Simulation summary

crystal  symmetry  system  functional  remark  result
MgAs2  I4_122, no. 98  -  MACE-MPA-0 (machine-learned potential)  -  Hill shear modulus 9.50 GPa; E_VRH 26.41 GPa; elastic modulus C11 41.70 GPa; elastic modulus C12 38.67 GPa; elastic modulus C13 34.13 GPa; elastic modulus C33 67.59 GPa
BaSrAg4Al2  C2/m, no. 12  SL with (m, n) = (2, 2)  PET-OMat-S (machine-learned potential)  -  Hill shear modulus 12.22 GPa; E_VRH 32.96 GPa; VRH Poisson's ratio 0.349; longitudinal wave velocity of the polycrystalline aggregate 3.017 km s⁻¹; v_t (polycrystal) 1.454 km s⁻¹; Θ_D (elastic) 165.3 K
TiCuAu  P6/mmm, no. 191  SL with (m, n) = (1, 1)  PET-OMat-S (machine-learned potential)  -  Hill shear modulus 42.18 GPa; E_VRH 114.6 GPa; elastic modulus C11 230.6 GPa; elastic modulus C12 141.6 GPa; elastic modulus C13 55.51 GPa; elastic modulus C33 255.8 GPa
Hf2CuPd  P4mm, no. 99  SL with (m, n) = (1, 1)  PET-OMAD-S (machine-learned potential)  -  Hill shear modulus 57.07 GPa; E_VRH 150.0 GPa; highest phonon frequency at q = 0 for the cell used in the calculation 168.2 1/cm; VRH Poisson's ratio 0.314; longitudinal wave velocity of the polycrystalline aggregate 4.047 km s⁻¹; v_t (polycrystal) 2.107 km s⁻¹
B19 TiAu martensite  -  -  HSE  doubtful  Hill shear modulus 57.47 GPa; E_VRH 152.0 GPa; VRH Poisson's ratio 0.323; longitudinal wave velocity of the polycrystalline aggregate 4.276 km s⁻¹; v_t (polycrystal) 2.187 km s⁻¹; Θ_D (elastic) 284.1 K
VCrGaC  P-3m1, no. 164  -  PET-OMat-S (machine-learned potential)  -  Hill shear modulus 114.0 GPa; E_VRH 277.3 GPa; elastic modulus C11 293.2 GPa; elastic modulus C12 76.85 GPa; elastic modulus C13 108.0 GPa; elastic modulus C33 295.1 GPa
ZnGePSb  Cc, no. 9  -  MACE-MPA-0 (machine-learned potential)  -  Hill shear modulus 25.94 GPa; E_VRH 68.14 GPa; highest phonon frequency at q = 0 for the cell used in the calculation 318.9 1/cm; VRH Poisson's ratio 0.313; longitudinal wave velocity of the polycrystalline aggregate 4.389 km s⁻¹; v_t (polycrystal) 2.289 km s⁻¹
MgHgCd2Se4  I-4, no. 82  SL with (m, n) = (1, 1)  PET-OMat-S+D3(BJ) (machine-learned potential)  -  Hill shear modulus 14.21 GPa; E_VRH 38.87 GPa; highest phonon frequency at q = 0 for the cell used in the calculation 282.1 1/cm; VRH Poisson's ratio 0.368; longitudinal wave velocity of the polycrystalline aggregate 3.468 km s⁻¹; v_t (polycrystal) 1.587 km s⁻¹
GeSeS  Pc, no. 7  SL with (m, n) = (1, 1)  MACE-MPA-0+D3(BJ) (machine-learned potential)  -  Hill shear modulus 9.21 GPa; E_VRH 23.51 GPa; highest phonon frequency at q = 0 for the cell used in the calculation 380.4 1/cm; VRH Poisson's ratio 0.277
Ba2Ag2BiSb  P-6m2, no. 187  SL with (m, n) = (1, 1)  r²SCAN  -  Hill shear modulus 26.54 GPa; E_VRH 65.46 GPa; highest phonon frequency at q = 0 for the cell used in the calculation 131.4 1/cm; VRH Poisson's ratio 0.233; longitudinal wave velocity of the polycrystalline aggregate 3.311 km s⁻¹; v_t (polycrystal) 1.953 km s⁻¹
CuAu-type CuInS2  -  -  BEEF-vdW  -  Hill shear modulus 24.30 GPa; E_VRH 64.26 GPa; elastic modulus C11 103.5 GPa; elastic modulus C12 29.26 GPa; elastic modulus C13 49.48 GPa; elastic modulus C33 78.26 GPa
In2AsP  P4/mmm  1 + 1 superlattice  GFN1-xTB (tight binding)  -  Hill shear modulus 37.46 GPa; E_VRH 99.43 GPa; VRH Poisson's ratio 0.327; longitudinal wave velocity of the polycrystalline aggregate 4.526 km s⁻¹; v_t (polycrystal) 2.295 km s⁻¹; Θ_D (elastic) 284.1 K
CaPd2GeSi  I4mm, no. 107  -  MACE-MPA-0 (machine-learned potential)  -  Hill shear modulus 32.18 GPa; E_VRH 86.08 GPa; elastic modulus C11 134.7 GPa; elastic modulus C12 43.46 GPa; elastic modulus C13 78.21 GPa; elastic modulus C33 133.0 GPa
BaCrNiAs2  I-4m2, no. 119  -  SevenNet-0 (machine-learned potential)  doubtful: it relaxed to a cell whose proportions differ from the given one's by over 8%  Hill shear modulus 20.90 GPa; E_VRH 56.26 GPa; elastic modulus C11 101.9 GPa; elastic modulus C12 45.87 GPa; elastic modulus C13 49.31 GPa; elastic modulus C33 67.11 GPa
KAlSb  C2/m, no. 12  -  PET-OMAD-S (machine-learned potential)  -  Hill shear modulus 8.86 GPa; E_VRH 23.62 GPa; highest phonon frequency at q = 0 for the cell used in the calculation 318.2 1/cm; VRH Poisson's ratio 0.333; longitudinal wave velocity of the polycrystalline aggregate 3.309 km s⁻¹; v_t (polycrystal) 1.655 km s⁻¹
Rh2PtTi2Al2  P2_1/m, no. 11  SL with (m, n) = (2, 2)  GGA-PBEsol  -  Hill shear modulus 78.49 GPa; E_VRH 205.1 GPa; VRH Poisson's ratio 0.306; longitudinal wave velocity of the polycrystalline aggregate 5.752 km s⁻¹; v_t (polycrystal) 3.038 km s⁻¹; Θ_D (elastic) 406.8 K
CoCuPtAl2  Pmn2_1, no. 31  SL with (m, n) = (2, 2)  EAM (force field)  doubtful: it relaxed to a cell whose proportions differ from the given one's by over 8%  Hill shear modulus 42.00 GPa; E_VRH 112.4 GPa; VRH Poisson's ratio 0.338; longitudinal wave velocity of the polycrystalline aggregate 4.382 km s⁻¹; v_t (polycrystal) 2.171 km s⁻¹; Θ_D (elastic) 302.1 K
AgAuIn4  P4/mbm, no. 127  SL with (m, n) = (2, 2)  PET-MAD-S 1.6 (machine-learned potential)  -  Hill shear modulus 10.93 GPa; E_VRH 30.79 GPa; VRH Poisson's ratio 0.409; longitudinal wave velocity of the polycrystalline aggregate 2.740 km s⁻¹; v_t (polycrystal) 1.077 km s⁻¹; Θ_D (elastic) 128.8 K
Pt2Pd2Fe3Co3  Pmn2_1, no. 31  SL with (m, n) = (2, 2)  EAM (force field)  -  Hill shear modulus 47.95 GPa; E_VRH 132.6 GPa; VRH Poisson's ratio 0.383; longitudinal wave velocity of the polycrystalline aggregate 4.506 km s⁻¹; v_t (polycrystal) 1.962 km s⁻¹; Θ_D (elastic) 283.3 K
Rh2AlIn  Fm-3m, no. 225  SL with (m, n) = (1, 1)  MACE-MPA-0 (machine-learned potential)  -  Hill shear modulus 60.71 GPa; E_VRH 162.3 GPa; VRH Poisson's ratio 0.337; longitudinal wave velocity of the polycrystalline aggregate 5.121 km s⁻¹; v_t (polycrystal) 2.541 km s⁻¹; Θ_D (elastic) 341.6 K
In2SbAs  P4/mmm  1 + 1 superlattice  MACE-MPA-0 (machine-learned potential)  -  Hill shear modulus 21.76 GPa; E_VRH 57.24 GPa; VRH Poisson's ratio 0.315; longitudinal wave velocity of the polycrystalline aggregate 3.451 km s⁻¹; v_t (polycrystal) 1.793 km s⁻¹; Θ_D (elastic) 201.3 K
YPtNiIn  P6_3mc, no. 186  -  MACE-MPA-0 (machine-learned potential)  -  Hill shear modulus 35.54 GPa; E_VRH 95.80 GPa; elastic modulus C11 154.7 GPa; elastic modulus C12 97.70 GPa; elastic modulus C13 72.75 GPa; elastic modulus C33 150.2 GPa
Hf2CoNi  P2_1/m, no. 11  -  MACE-MPA-0 (machine-learned potential)  -  Hill shear modulus 45.75 GPa; E_VRH 123.8 GPa; VRH Poisson's ratio 0.353; longitudinal wave velocity of the polycrystalline aggregate 4.066 km s⁻¹; v_t (polycrystal) 1.936 km s⁻¹; Θ_D (elastic) 256.6 K
In3Ga3As2Sb4  C222, no. 21  SL with (m, n) = (1, 1)  MACE-MPA-0 (machine-learned potential)  -  Hill shear modulus 17.03 GPa; E_VRH 45.83 GPa; VRH Poisson's ratio 0.345; longitudinal wave velocity of the polycrystalline aggregate 3.277 km s⁻¹; v_t (polycrystal) 1.592 km s⁻¹; Θ_D (elastic) 183.3 K